First-principles data

Ga5P3STe2 (space group Pmm2) by DFT (r2SCAN) → average Ga Bader charge 0.89 e, average P Bader charge -0.89 e, average Te Bader charge -0.45 e, average S Bader charge -0.89 e
LiMnNp2O8 (lithium manganese neptunium oxide) (space group Cmmm) by r²SCAN+U → average Li Bader charge 0.92 e, average Mn Bader charge 1.90 e, average Np Bader charge 2.86 e, average O Bader charge -1.07 e
La2Au4Ga3Ge (space group P-4m2) by DFT (r2SCAN) → average La Bader charge 1.65 e, average Au Bader charge -1.08 e, average Ga Bader charge 0.32 e, average Ge Bader charge 0.06 e
intermetallic ZrAu2Zn6 (space group C2/m) by DFT (r2SCAN) → average Zr Bader charge 1.56 e, average Au Bader charge -1.07 e, average Zn Bader charge 0.10 e
TiV2Mo2 (space group Cmcm) by DFT (r2SCAN) → average Ti Bader charge 1.06 e, average V Bader charge 0.41 e, average Mo Bader charge -0.94 e
Ti3Ir5 (space group Cmmm) by DFT (r2SCAN) → average Ti Bader charge 1.60 e, average Ir Bader charge -0.96 e
Eu3P3N7 (space group P2/c) by DFT (r2SCAN) → average Eu Bader charge 1.52 e, average P Bader charge 3.57 e, average N Bader charge -2.18 e
K3InCl6 (potassium indium chloride) (space group P21/c) by r²SCAN+rVV10 → average K Bader charge 0.87 e, average In Bader charge 1.75 e, average Cl Bader charge -0.73 e